Simulation summary

PtAg2Au5 [#55] by r²SCAN => theoretical energy gap 0.00 eV